Computed values

Within PBEsol, SrAsH (No. 11) is found to have a lowest Γ-point phonon frequency excluding acoustic modes (imaginary reported as negative) of 60.27 1/cm.
MgSc2Ni (P4/mmm) was studied in PBEsol, where its lowest Γ-point phonon frequency excluding acoustic modes (imaginary reported as negative) equals 136.8 1/cm.
FeNiSe4 (C2/m) was studied in rVV10, where its lowest Γ-point phonon frequency excluding acoustic modes (imaginary reported as negative) equals 83.96 1/cm.
ZrNb2MoN4 (P3m1) was studied in PBEsol, where its lowest Γ-point phonon frequency excluding acoustic modes (imaginary reported as negative) equals 94.44 1/cm.
Within PBEsol, AgPdSrBa (No. 216) is found to have a lowest Γ-point phonon frequency excluding acoustic modes (imaginary reported as negative) of 48.13 1/cm.
Within PBEsol, Rb2H2Te (No. 15) is found to have a lowest Γ-point phonon frequency excluding acoustic modes (imaginary reported as negative) of -109.7 1/cm.
AlHfC2 (No. 123) was studied in PET-OMat-S (machine-learned potential), where its lowest Γ-point phonon frequency excluding acoustic modes (imaginary reported as negative) equals 189.4 1/cm.
Within rVV10, CaSb2F12 (No. 2) is found to have a lowest Γ-point phonon frequency excluding acoustic modes (imaginary reported as negative) of 48.98 1/cm.
Within PBEsol, Au5Cu4Ge (P4/mmm) is found to have a lowest Γ-point phonon frequency excluding acoustic modes (imaginary reported as negative) of 34.81 1/cm.
Within PBEsol, Al2CuAsSe2 (No. 119) is found to have a lowest Γ-point phonon frequency excluding acoustic modes (imaginary reported as negative) of 60.35 1/cm.
Within PET-MAD-S 1.6 (machine-learned potential), Ag2Ba (No. 191) is found to have a lowest Γ-point phonon frequency excluding acoustic modes (imaginary reported as negative) of 75.50 1/cm.
Within PET-OMAD-S+D3(BJ) (machine-learned potential), BiAs3S6 (No. 11) is found to have a lowest Γ-point phonon frequency excluding acoustic modes (imaginary reported as negative) of 38.90 1/cm.